{"formula": "Al3Be6Ca2SrP9", "sg": "P6_3, hexagonal", "xc": "r2SCAN", "magnetic moment [μB/atom]": 0.00}
{"formula": "IrYLaO5", "sg": "P2/m, monoclinic", "xc": "r2SCAN", "magnetic moment [μB/atom]": 0.00}
{"formula": "In2SbSe5", "sg": "Cmmm, orthorhombic", "xc": "r²SCAN+rVV10", "magnetic moment [μB/atom]": 0.00}
{"formula": "Ge2ClF3", "sg": "P2_13, cubic", "xc": "r2SCAN", "magnetic moment [μB/atom]": 0.00}
{"formula": "Mn3NiMg4O8", "sg": "C2/m, monoclinic", "xc": "r²SCAN+U", "magnetic moment [μB/atom]": 0.44}
{"formula": "WSiO4", "sg": "I4_1/a, tetragonal", "xc": "r²SCAN+U", "magnetic moment [μB/atom]": 0.00}
{"formula": "ScMg3N3", "sg": "P6_3/mcm, hexagonal", "xc": "r2SCAN", "magnetic moment [μB/atom]": 0.00}
{"formula": "TlPm3Ca3GeN2", "sg": "R-3m, rhombohedral", "xc": "r²SCAN+rVV10", "remark": "4f moments left out", "magnetic moment [μB/atom]": 0.00}
{"formula": "Cu5AgP2", "sg": "P4/nmm", "xc": "r²SCAN+rVV10", "magnetic moment [μB/atom]": 0.00}
{"formula": "Au3Os5Ta24", "sg": "C222, orthorhombic", "xc": "r2SCAN", "magnetic moment [μB/atom]": 0.00}
{"formula": "LiSi2B", "sg": "P42/nmc", "xc": "PBEsol", "magnetic moment [μB/atom]": 0.00}
{"formula": "Ru2PdO4", "sg": "Pmn2_1, orthorhombic", "xc": "r2SCAN", "magnetic moment [μB/atom]": 0.03}
{"formula": "CoMnAs", "sg": "P4/nmm, tetragonal", "xc": "r2SCAN", "magnetic moment [μB/atom]": 0.00}
{"formula": "SrBa3O3", "sg": "P4/nmm, tetragonal", "xc": "r2SCAN", "magnetic moment [μB/atom]": 0.00}
{"formula": "LaBaLiTeS2", "sg": "Pnma, orthorhombic", "xc": "r2SCAN", "magnetic moment [μB/atom]": 0.00}
{"formula": "BiInCs2", "sg": "Ibca, orthorhombic", "xc": "r2SCAN", "magnetic moment [μB/atom]": 0.00}